Computed values

crystal, space group, system, functional, remark, result
"hydroxylated α-Al2O3(0001), with 15.3 bridging OH per nm²", -, "W atom (in Cl3HOW; bonded to O and 3 Cl, and to 3 O of the surface) of the adsorbed product of the step O-WCl4* + H2O → O-WCl3(OH)* + HCl (earlier: WCl5 binds at O-H and loses Cl as HCl), coverage 0.73 per nm²", PBEsol ΔSCF on r2SCAN+rVV10 geometries, "its lab check passed, but had no case like this; its calibration, in a metal, may not carry over; the product may have lower forms; about the mean of a spin-split line; less sure for a transition metal in a compound", BE(W 4f7/2) relative to E_vac of the surface prior to adsorption (single-line experimental calibration) 38.37 eV
*MoOBr → *MoBr + *O on Mo5Si3(110) (Si-terminated), -, -, optB88-vdW//rev-vdW-DF2, this method puts whole depositions too far uphill, reaction energy with each species adsorbed separately -0.11 eV
excess Rh atom in non-crystalline GeSe2, -, "charge 0, mean over cells' lowest sites", DFT (r2SCAN), this method missed its lab check; a learned potential made the glass; the guest binds to a flaw of the glass in some cells; an electronic state is unsure, distance between Rh and the closest atom 2.40 angstrom
gaseous SeHBr, -, name: bromohydridoselenium, G0W0@ωB97X-D3(BJ)//ωB97X-D3(BJ), -, "EB of occupied level 1 (numbered from the HOMO, degenerate levels grouped) 9.3 eV; EB of occupied level 2 (numbered from the HOMO, degenerate levels grouped) 11.0 eV; EB of occupied level 3 (numbered from the HOMO, degenerate levels grouped) 11.9 eV; EB of occupied level 4 (numbered from the HOMO, degenerate levels grouped) 12.9 eV; EB of occupied level 5 (numbered from the HOMO, degenerate levels grouped) 14.6 eV"
the reaction Al(EtCp)(CH3)* → Al(CH3)* + (EtCp)* on Al-terminated NiAl(100), -, -, harmonic transition-state theory on rev-vdW-DF2, "this method missed its lab check on barriers; an adsorbate's ring lies on the surface, and has nearly left its metal", base-10 logarithm of the forward reaction rate constant in s⁻¹ at 200 °C 9.7; base-10 logarithm of the forward reaction rate constant in s⁻¹ at 300 °C 10.4; base-10 logarithm of the forward reaction rate constant in s⁻¹ at 400 °C 10.9
Ga-Zn-O in the amorphous phase (Ga:Zn at. ratio 1:5), -, "O atom (bonded to 4 Zn; 3.75 Å from the defect) at interstitial H (charge -1; as a hydroxyl; nearest metals Ga at 2.4 Å, Zn at 2.4 Å, Zn at 2.8 Å, Zn at 3.0 Å and Zn at 3.1 Å)", HSE06 on r2SCAN geometries, "such values missed their lab check; a learned potential made the glass; metals trap two of the electrons, and in HSE06 such forms are almost never as stable as charge +1; includes a lasting rearrangement of the glass", ¹⁷O NMR quadrupolar coupling parameter C_Q 1.51 MHz
4H-SiC, P63mc, "Mg on Si's site next to vanadium (V, which isn't a vacancy) on Si's site, 4H polytype, charge -2, spin 1/2, on the quasi-cubic site of Si and the quasi-cubic site of Si, about C1 symmetry, nucleus: V with 4 C at 1.85 to 2.01 Å, part of the defect and with the most spin", r2SCAN on HSE06 geometries, "transition-metal guests' couplings missed their lab check; the orbital term is left out, and may be large", isotropic ⁵¹V hyperfine coupling constant -17.5 MHz; vanadium-51 axial hyperfine parameter b (with A∥ = a + 2b) -79.3 MHz
Ge, Fd-3m, "ordered alloy with Ga substituting for 1 of 16 Ge atoms, neutral Ge15Ga cell of symmetry R3m, in tension along [111], other stresses relaxed", DFT (r2SCAN), -, strain energy at 15% tensile strain 172.1 meV/atom; strain energy at 17.5% tensile strain 222.5 meV/atom; strain energy at 18.6% tensile strain 246.2 meV/atom; strain energy at 20% tensile strain 274.0 meV/atom; strain energy at 22.5% tensile strain 323.8 meV/atom
rutile TiO2, P42/mnm, "Os on Ti's site, net spin 1 μB at charge -1 and 0 μB at charge -2", HISS + one-dimensional multiphonon theory with HSE06 coupling, "the spin is unsure; a lower electronic state was found; depends on the cell's size; other routes probably dominate; such values missed their lab check badly, and real capture can be far faster", "direct nonradiative multiphonon electron capture cross section at T = 300 K, initial charge state -1 3e-18 cm²"
In-Zn-O in the amorphous phase (In:Zn at. ratio 5:1), -, "Zn atom (bonded to 3 O; to 4 O without the defect; 1.59 Å from the defect) (the higher in coupling of 2 such) at an O vacancy (charge 0; the missing O was bonded to 1 In and 2 Zn; nearest metals Zn at 1.6 Å, Zn at 1.6 Å, In at 1.8 Å, In at 3.1 Å and In at 3.6 Å)", LAK on r2SCAN geometries, such values missed their lab check; a learned potential made the glass, C_Q (e²qQ/h) of ⁶⁷Zn 30.7 MHz
elementary step MoOCl4* → MoCl4* + O* on Cl-covered Mo(321) with 7.2 preadsorbed Cl atoms per nm², -, 1.11 nm² cell, rev-vdW-DF2, "this method missed its lab check on clean surfaces' barriers; an adsorbed state may be short-lived; it may split as it lands; the layer rearranges into a higher form than its reference, and a lower one may exist; further bonds break past the saddle", Ea from the adsorbed reactant 0.05 eV
gas-phase protolysis Ni(EtCp)2 + N2H4 → Ni(NH2NH)(EtCp) + EtCpH, -, EtCpH: 1-ethylcyclopentadiene, PW6B95-D3(BJ)//ωB97X-D3(BJ), the same calculation in ωB97M-V missed its lab check on activation energies, "Δ‡H at 298 K (singlet PES, referenced to separated reactants) 138.4 kJ mol⁻¹"
amorphous In-Ga-Zn oxide (In:Ga:Zn = 10:1:1), -, "In atom (bonded to 5 O; 3.55 Å from the defect) at an O vacancy holding one H (charge +1; as H on metal; the missing O was bonded to 3 In and 1 Ga; nearest metals Ga at 1.9 Å, In at 2.3 Å, In at 2.5 Å, In at 2.8 Å and In at 3.5 Å)", DFT (r2SCAN), "such values missed their lab check, which had only other elements; a learned potential made the glass", ¹¹⁵In quadrupolar coupling constant C_Q -355 MHz; η (EFG) 0.50
ligand exchange [Si(C3H2O4)(OH)4]²⁻ + C3H4O4 → [Si(C3H2O4)2(OH)2]²⁻ + 2 H2O in water, -, "ligand, in any protonation state: malonate", r2SCAN-D4/SMD//B3LYP-D4 with 12 explicit outer waters, "not checked against measurements, and ωB97M-V/SMD's mean absolute error on binding constants is 2.5 log units; a species often fell apart among outer waters", log_10 K (25 °C) 5.9
Zn at the Σ11 (113) symmetric tilt boundary about [1-10] in fcc Al, -, 1.08 solute atoms per nm², DFT (r2SCAN), this method missed its lab check, "E_seg at the most stable site (reference: most stable site in bulk Al, negative = bound) -0.07 eV"
wurtzite AlN, P63mc, "Zn–Ca defect pair (Zn_Al–Ca_Al), charge -1, spin 1/2, about Cs symmetry, nucleus: Zn with 4 N at 1.99 to 2.03 Å, part of the defect, 2.03 Å from the atom with the most spin", PBEsol on HSE06 geometries, -, CQ(⁶⁷Zn) 12.9 MHz; integrated spin magnetization in the atom's Voronoi volume 0.034 electrons
I loss from SiI3N(C(CH3)(NCH3))(CH3)* to give SiI2N(C(CH3)(NCH3))(CH3)* + I* on the Co/Si-terminated (110) facet of CoSi2, -, -, rev-vdW-DF2, the saddle has no imaginary mode on a rigid slab; DFT didn't follow the whole path, "Si–I distance in the transition state, breaking bond 2.55 angstrom; Bader charge on the adsorbate in the transition state (net) -1.14 e; ΔE_ZPE‡ for the forward reaction -0.01 eV"
cubic AlOs, Pm-3m, "Ru on the Al site (Ru_Al), rich limits set by the pure elements or spontaneous vacancies, ignoring other compounds", PBEsol on r2SCAN geometries, not checked against measurements, dissolution energy of Ru from bulk Ru (Os-rich) 1.31 eV; dissolution energy of Ru from bulk Ru (Al-rich) 2.02 eV
gas-phase ion-pair formation e⁻ + SiMe3(hfac) → SiMe2(hfac)⁺ + CH3⁻ + e⁻, -, hfac: hexafluoroacetylacetonato, ωB97M-V//ωB97X-D3(BJ), not checked against measurements, thermochemical onset at 0 K 8.54 eV
an extra Bi atom in hydrogenated amorphous silicon nitride (SiN:H) with 20% H, -, "charge -1, Fermi level at mid-gap, mean over cells' lowest sites", DFT (r2SCAN), not checked against measurements; the glass is a bond-switching model; the guest binds to a flaw of the glass in some cells, solution energy with respect to elemental bulk Bi 2.07 eV; insertion energy relative to an isolated Bi atom -0.21 eV
one Pt adatom at the triangular-microfaceted B step of the Au(111) surface, -, -, transition-state theory on r2SCAN+rVV10, "this method missed its lab check on barriers; the adatom is metastable, as it's lower once it enters or rearranges the surface; only a scale, as the barrier is under 3 kT", single-path rate of terrace migration by hopping at 250 °C 1.1e+11 s⁻¹; single-path rate of terrace migration by hopping at 400 °C 2e+11 s⁻¹
gaseous HfClBr2, -, name: dibromochlorohafnium, binary-encounter-Bethe (BEB) theory on G0W0 levels//ωB97X-D3(BJ), not checked against measurements, total electron ionization (EI) cross-section maximum 16.3 Å²; position of the maximum in the electron ionisation cross-section 62 eV
*CH2C(O)CHC → *CH2CCHC + *O on Ni2Al3(10-11) (Al-terminated), -, -, optB88-vdW//rev-vdW-DF2, the same calculation in rev-vdW-DF2 missed its lab check, Ea from the adsorbed reactant 1.29 eV
Pd in place of one Nb atom 3.3 Å below the Si-terminated NbSi2(10-12) surface, -, -, rev-vdW-DF2, -, perpendicular height of palladium measured from the outermost atoms of the clean surface -3.46 angstrom; off-site displacement of Pd 0.19 angstrom; r(Pd–nearest Si) 2.51 angstrom; Pd Bader charge -0.64 e; largest host-lattice atomic displacement u_max 0.26 angstrom